DFT results

PBEsol on rescaled r2SCAN geometries run on cubic Co (space group Fm-3m, No. 225), N–N interstitial–interstitial complex, 108-site supercell, 3.66 Å apart, sharing 1 host neighbour, each N beside 6 Co (remark: not checked against measurements) finished: binding energy of the complex (positive if association is favoured) = -0.160 eV
PBEsol on rescaled r2SCAN geometries run on cubic Al (space group Fm-3m, No. 225), pair of substitutional copper atoms on the Al sublattice, 108-site supercell, 4.86 Å apart, on lattice sites 4.88 Å apart, sharing 2 host neighbours (remark: the same calculation in r2SCAN missed its lab check on indium's pairs in Cu and Ag; may not be converged with the k-mesh) finished: binding energy of the complex (positive if association is favoured) = -0.003 eV
r²SCAN run on cubic Mo (space group Im-3m, No. 229), H–H interstitial–interstitial complex, 108-site supercell, 3.14 Å apart, sharing no host neighbours, each H beside 4 Mo (remark: not checked against measurements) finished: binding energy of the complex (positive if association is favoured) = 0.022 eV
PBEsol on rescaled r2SCAN geometries run on CuAl2 (space group I4/mcm), C-F pair (interstitial C and interstitial F), θ phase structure, 96-site supercell, 3.85 Å apart, sharing 1 host neighbour, C beside 5 Al, F beside 2 Al (remark: not checked against measurements; the interaction reaches far, so further shells and periodic images may matter) finished: binding energy of the complex (positive if association is favoured) = 0.214 eV